Task: estimate the HSE06 result for hafnium-site copper (Cu_Hf) in monoclinic HfO2 (total magnetic moment 2 μB for q = +1 and 1 μB for q = 0) (remark: the same atoms are lower as another defect; the spin is unsure; such energies were too low in their lab check).
Answer: vertical emission energy if radiative (electron capture at charge +1) 4.33 eV

Task: estimate the HISS result for Co on Ga's site in wurtzite GaN (space group P63mc) (net spin 4 μB at charge 0 and 3 μB at charge -1) (remark: such values missed their lab check).
Answer: vertical emission energy if radiative (electron capture at charge 0) 1.98 eV, vertical photoionization energy (electron release from charge -1) 3.13 eV, vertical emission energy if radiative (hole capture at charge -1) 0.93 eV and vertical photoionization energy (hole release from charge 0) 2.08 eV

Q: What does HSE06 give for a gold–indium defect pair (Au_Si–In_Si) in Si (total magnetic moment 2 μB for q = 0 and 1 μB for q = -1) (remark: the spin is unsure; such energies were too low in their lab check)?
A: The vertical emission energy if radiative (electron capture at charge 0) is 0.36 eV, the vertical photoionization energy (electron release from charge -1) is 0.63 eV, the vertical emission energy if radiative (hole capture at charge -1) is 0.51 eV and the vertical photoionization energy (hole release from charge 0) is 0.78 eV.

Q: What does HISS give for Ti on Si's site in 4H-SiC (space group P63mc) (on the quasi-cubic site of Si, net spin 0 μB at charge 0 and 1 μB at charge -1) (remark: such values missed their lab check)?
A: The vertical emission energy if radiative (electron capture at charge 0) is 0.17 eV, the vertical photoionization energy (electron release from charge -1) is 1.07 eV, the vertical emission energy if radiative (hole capture at charge -1) is 2.61 eV and the vertical photoionization energy (hole release from charge 0) is 3.51 eV.

Q: What does HISS give for nitrogen-site selenium (Se_N) in beta-Si3N4 (N site with Si coordination number 3 and average bond distance 1.73 Å, supercell moment 1 μB for charge 0, 0 μB for charge -1) (remark: one charge is never the lowest (negative U); such values missed their lab check)?
A: The vertical emission energy if radiative (electron capture at charge 0) is 0.88 eV, the vertical photoionization energy (electron release from charge -1) is 3.71 eV, the vertical emission energy if radiative (hole capture at charge -1) is 2.92 eV and the vertical photoionization energy (hole release from charge 0) is 5.75 eV.

Task: estimate the HISS result for Cd on Si's site in α-quartz SiO2 (space group P3221) (net spin 0 μB at charge 0 and 1 μB at charge -1) (remark: it has rearranged away from the named sites; a lower electronic state was found; such values missed their lab check).
Answer: vertical emission energy if radiative (electron capture at charge 0) 0.20 eV and vertical photoionization energy (hole release from charge 0) 8.77 eV

Task: estimate the DD-r²SCAN result for oxygen-site tellurium (Te_O) in monoclinic ZrO2 (O site with Zr coordination number 4 and average bond distance 2.21 Å, supercell moment 0 μB for charge +6, 1 μB for charge +5) (remark: it has rearranged away from the named sites; one charge is never the lowest (negative U); an unsure charge correction; such values missed their lab check).
Answer: vertical emission energy if radiative (electron capture at charge +6) 2.00 eV

Q: What does r2SCAN give for a vacancy of Al in wurtzite AlN (space group P63mc) (net spin 3 μB at charge 0 and 2 μB at charge -1) (remark: such energies were too low in their lab check)?
A: The vertical emission energy if radiative (electron capture at charge 0) is 2.93 eV, the vertical photoionization energy (electron release from charge -1) is 3.91 eV, the vertical emission energy if radiative (hole capture at charge -1) is 0.99 eV and the vertical photoionization energy (hole release from charge 0) is 1.98 eV.